DFT results

Calculations on N_O in a stack of (010)-oriented m-HfO2 between (110)-oriented Mo electrodes (in the m-HfO2 dielectric, 7.1 Å from the terminating plane of the electrode at interface 1, first shell of 3 Hf, density per area 9.4×10¹³ cm⁻²) with DFT-HSE06 (remark: one site in one model) yield a defect charge state with EF aligned to the electrode Fermi level of -1 e, a number of electrons transferred from the defect to the electrode (Bader) of -0.26, a closest-neighbor bond length of the N atom, to Hf of 1.970 Å and a Q_Bader(N) of -1.70 e.

With LAK, we obtain for oxygen vacancy in TiN(001)/m-HfO2(010)/TiN(001) stack (+7.5 O/nm²) (in the m-HfO2 dielectric, 9.6 Å from the terminating plane of the electrode at interface 1, first shell of 4 Hf, density per area 9.4×10¹³ cm⁻²) (remark: one site in one model) a defect charge state with EF aligned to the electrode Fermi level of 1 e and a number of electrons transferred from the defect to the electrode (Bader) of 0.37.

With DFT-r2SCAN, we obtain for La replacing Hf in a stack of amorphous HfO2 and amorphous SiO2 between TiN(001) electrodes, O excess 1.7 nm⁻² (5.9 Å from the electrode's outer plane at interface 1 (with the amorphous HfO2), in the amorphous HfO2, at a site bonded to 7 O, 8.6×10¹³ per cm²) (remark: one site in one model; includes another atom's leaving its site) a defect charge state with EF aligned to the electrode Fermi level of -1 e, a number of electrons transferred from the defect to the electrode (Bader) of -0.40, a Q_Bader(La) of 2.17 e and a closest-neighbor bond length of the La atom, to O of 2.230 Å.